Computed values

r2SCAN run on amorphous In-Ga-Zn-O (In:Ga:Zn = 1:4:1), In atom (with a share of the trapped electrons; neighbours O at 2.10, 2.14, 2.25, 2.34 and 2.59 Å; nearest metal Ga at 2.91 Å; 1.86 Å from the defect) at an O vacancy with one H 2.6 Å away (charge -1; as H on metal; the missing O was bonded to 1 In and 2 Ga; the metals nearest to the vacant site are Ga at 1.4 Å, In at 1.9 Å, Ga at 2.1 Å, Zn at 3.1 Å and Ga at 3.4 Å) (remark: not checked against measurements; a learned potential made the glass; metals trap two of the electrons, and in HSE06 such forms are almost never as stable as charge +1; without the cell's charged background, about 0.2 eV higher per unit of positive charge; with the core hole its sign may differ) finished: In 1s binding energy shift without final-state effects, relative to the In average in the defect-free film = 0.05 eV, initial-state chemical shift of the In 1s XPS binding energy from the same atom's defect-free value = -0.10 eV
DD-PBE0 on HSE06 geometries run on 3C-carborundum, complex formed by P substituting for Si and a C monovacancy, 3C polytype, charge 0, spin 1/2, about Cs symmetry, nucleus: Si with 4 C at 1.88 to 1.89 Å, 3.05 Å from the atom with the most spin, mean of 2 alike finished: spin density integrated over the atom's Voronoi cell = 0.012 electrons
HSE06 run on GaAl3P4 (space group P-43m, no. 215), K substituting for Ga, atomically ordered alloy finished: (+1/0) CTL above the VBM = 0.55 eV, (+1/0) CTL below the CBM = 1.75 eV, (0/−1) CTL above the VBM = 0.95 eV, (0/−1) CTL below the CBM = 1.36 eV, (−1/−2) CTL above the VBM = 1.34 eV, (−1/−2) CTL below the CBM = 0.96 eV
r2SCAN run on chlorine diffusion in the Ru lattice (remark: this method missed its lab check) finished: Cl_Ru–V_Ru pair migration barrier = 2.97 eV, migration barrier of the Cl interstitial or interstitialcy = 0.89 eV
r2SCAN run on amorphous Ga-Zn-O with Ga:Zn = 1:1, O atom (bonded to 2 Ga and 1 Zn; 3.90 Å from the defect) at interstitial H (charge +1; as a hydroxyl; nearest metals Ga at 2.4 Å, Ga at 2.5 Å, Zn at 2.8 Å, Zn at 2.8 Å and Ga at 3.0 Å) (remark: not checked against measurements; a learned potential made the glass; without the cell's charged background, about 0.2 eV higher per unit of positive charge; with the core hole its sign may differ) finished: O 1s binding energy shift without final-state effects, relative to the O average in the defect-free film = 0.35 eV, initial-state chemical shift of the O 1s XPS binding energy from the same atom's defect-free value = 0.29 eV
HSE06 on r2SCAN geometries run on rutile GeO2 (P42/mnm) with Sb at 4.17% of the Ge positions and a dopant density of 1.5 × 10²¹ /cm³, neutral dopants on a regular lattice, r2SCAN cell of the dopant-free crystal, SOC off (remark: this method missed its lab check; the Fermi level is uncertain) finished: Fermi level with the valence band maximum set to zero = 4.851 eV, doping-induced increase in optical bandgap = 1.371 eV
RPBE on rescaled rev-vdW-DF2 geometries run on substitutional Sc at a site 2.2 Å below the Rh(111) surface (remark: the same calculation in rev-vdW-DF2 missed its lab check on pure metals) finished: ΔE_sub (Sc from Sc(s), Rh to Rh(s)) = -2.38 eV, solute segregation energy (zero at the corresponding site 4.3 Å deep, negative where this site is more stable) = -0.51 eV
harmonic transition-state theory on RPBE//rev-vdW-DF2 run on reaction Co(Me-amd)2* → Co(Me-amd)* + Me-amd* on Co(0001), Me-amd: N,N'-dimethylacetamidinate (remark: the reactant is unbound in this method, so this means little) finished: 200 °C forward rate constant, log10(k/s⁻¹) = 7.3, 300 °C forward rate constant, log10(k/s⁻¹) = 8.5, 400 °C forward rate constant, log10(k/s⁻¹) = 9.4